Simulation summary

Calculations on monoclinic GeSnSi4N8 [Pm] with PBEsol yield a volume of 11.7 Å3/atom.